Simulation summary

Q: What does r²SCAN+D3(BJ)-ATM give for a (100) slab of Rb<sub>2</sub>VCl<sub>3</sub>F (Immm, #71) (film thickness 4.2 Å) (remark: not the ground state)?
A: The largest spin moment on one atom is 2.281 μB.

Task: estimate the DFT (r2SCAN) result for chlorine replacing oxygen (site 1 of 2) in Rh2O3(II)-type Fe<sub>2</sub>O<sub>3</sub> (1/24 substitution).
Answer: largest spin moment on one atom 4.036 μB

Q: What does DFT (r2SCAN) give for the (010) surface of AgTl2CrCl6 (C2/m) (6.9 Å film)?
A: The largest spin moment on one atom is 2.923 μB.

Q: What does r²SCAN+rVV10 give for a (010) slab of Ag<sub>2</sub>MnCr<sub>2</sub>S<sub>6</sub> (C2/m, #12) (film thickness 15.4 Å)?
A: The largest spin moment on one atom is 3.302 μB.

Q: What does DFT (PBEsol) give for molybdenum replacing tin in Sr<sub>2</sub>SnO<sub>4</sub> (P4<sub>2</sub>/ncm, #138) (1/4 substitution) (remark: doubtful: differences from other cells or methods may come from unequal k-meshes, smearings or other settings)?
A: The largest spin moment on one atom is 1.113 μB.

Task: estimate the DFT (PBEsol) result for a neutral vacancy on the hydrogen sublattice in a sheet of YHBrI (36-atom supercell) (remark: doubtful: differences from other cells or methods may come from unequal k-meshes, smearings or other settings).
Answer: largest spin moment on one atom 0.081 μB

Task: estimate the hybrid DFT (HSE06) result for a (11-20) slab of KRhF<sub>6</sub> (R-3m, #166) (film thickness 11.3 Å).
Answer: largest spin moment on one atom 1.367 μB

Q: What does AM05 give for a neutral vacancy on the fluorine sublattice (site 1 of 2) in LiH<sub>2</sub>AsOF<sub>6</sub> (Imma, #74) (44-atom supercell) (remark: doubtful: differences from other cells or methods may come from unequal k-meshes, smearings or other settings)?
A: The largest spin moment on one atom is 0.418 μB.

Task: estimate the DFT (PBEsol) result for the (010) surface of Na3HoCl6 (P21/c) (3.6 Å film).
Answer: largest spin moment on one atom 3.744 μB

Task: estimate the PBEsol+SOC result for SrMn<sub>2</sub>SiGe (Cmcm, #63) (remark: doubtful: the result may owe much to the strain of another method's geometry).
Answer: largest spin moment on one atom 3.222 μB

Task: estimate the DFT (r2SCAN) result for a (010) slab of AgCoF<sub>4</sub> (Cmmm, #65) (film thickness 10.9 Å) (remark: not the ground state).
Answer: largest spin moment on one atom 3.126 μB

Q: What does DFT (r2SCAN) give for sulfur replacing iodine in Rb<sub>2</sub>MgCl<sub>2</sub>I<sub>2</sub> (I4/mmm, #139) (1/10 substitution) (remark: doubtful)?
A: The largest spin moment on one atom is 0.660 μB.

Task: estimate the BEEF-vdW result for the (11-20) surface of SrMnTeO6 (P312) (10.2 Å film).
Answer: largest spin moment on one atom 2.697 μB

Task: estimate the rVV10+SOC result for a 2D sheet of NpI<sub>3</sub> (Cmcm, #63) (3 layers thick).
Answer: largest spin moment on one atom 3.712 μB and largest orbital moment on one atom, in size 3.068 μB

Q: What does HSEsol give for a (111) slab of Rb<sub>2</sub>ReCl<sub>6</sub> (Fm-3m, #225) (film thickness 11.5 Å) (remark: not the ground state)?
A: The largest spin moment on one atom is 2.096 μB.

Q: What does DFT (PBEsol) give for MgCoF<sub>5</sub> (C2/c, #15) (remark: not the ground state)?
A: The largest spin moment on one atom is 3.052 μB.

Q: What does hybrid DFT (HSE06) give for germanium replacing boron (site 1 of 2) in huntite-type YAl<sub>3</sub>B<sub>4</sub>O<sub>12</sub> (1/8 substitution) (remark: doubtful: differences from other cells or methods may come from unequal k-meshes, smearings or other settings)?
A: The largest spin moment on one atom is 0.141 μB.

Q: What does DFT (PBEsol) give for Au substituting for Si in B20 CoSi (P213) (1 in 16)?
A: The largest spin moment on one atom is 0.110 μB.

Task: estimate the DFT (r2SCAN) result for a neutral oxygen self-interstitial in KMgH<sub>9</sub>C<sub>2</sub>O<sub>10</sub> (P-1, #2) (46-atom supercell) (remark: doubtful: differences from other cells or methods may come from unequal k-meshes, smearings or other settings).
Answer: largest spin moment on one atom 1.410 μB

Q: What does DFT (PBEsol) give for a (110) slab of HoPO<sub>4</sub> (I4<sub>1</sub>/amd, #141) (film thickness 4.9 Å)?
A: The largest spin moment on one atom is 3.821 μB.

Q: What does DFT (r2SCAN) give for CoC14N2H18O5 (Pm)?
A: The largest spin moment on one atom is 2.593 μB.

Task: estimate the TM result for Ta<sub>2</sub>VO<sub>6</sub> (P-31m, #162).
Answer: largest spin moment on one atom 2.422 μB

Q: What does DFT (PBEsol) give for a neutral vacancy on the lanthanum sublattice in La<sub>2</sub>NiZnO<sub>6</sub> (C2/m, #12) (40-atom supercell)?
A: The largest spin moment on one atom is 0.238 μB.

Q: What does hybrid DFT (HSE06) give for carbon replacing oxygen (site 1 of 2) in trirutile ZnTa<sub>2</sub>O<sub>6</sub> (with 4.17% carbon) (remark: doubtful: two programs disagree under PBEsol)?
A: The largest spin moment on one atom is 1.026 μB.

Q: What does r²SCAN+D3(BJ)-ATM give for germanium replacing gallium (site 2 of 4) in ordered GaP<sub>0.125</sub>As<sub>0.875</sub> (R3, #146) (1/16 substitution)?
A: The largest spin moment on one atom is 0.100 μB.

Task: estimate the DFT (PBEsol) result for a (11-20) slab of BaVF<sub>6</sub> (R-3m, #166) (film thickness 7.4 Å).
Answer: largest spin moment on one atom 0.794 μB

Q: What does hybrid DFT (HSE06) give for NiAl2O4 (Fd-3m)?
A: The largest spin moment on one atom is 1.737 μB.

Q: What does MGGAC give for a (110) slab of TiMnIrSn (F-43m, #216) (film thickness 8.7 Å) (remark: doubtful)?
A: The largest spin moment on one atom is 4.185 μB.

Q: What does hybrid DFT (HSE06) give for MnRh<sub>5</sub>Se<sub>8</sub> (I-4m2, #119) (remark: doubtful)?
A: The largest spin moment on one atom is 4.172 μB.

Q: What does DFT (r2SCAN) give for Ag<sub>3</sub>MnP<sub>2</sub>O<sub>8</sub> (P-1, #2)?
A: The largest spin moment on one atom is 3.463 μB.

Task: estimate the DFT (LDA) result for Mn2CoAl (F-43m) (remark: doubtful).
Answer: largest spin moment on one atom 2.747 μB

Task: estimate the MS1 result for a neutral F vacancy (next to 1 Li) in Li2CaHfF8 (I-4) (24-atom cell) (remark: doubtful: differences from other cells or methods may come from unequal k-meshes, smearings or other settings).
Answer: largest spin moment on one atom 0.295 μB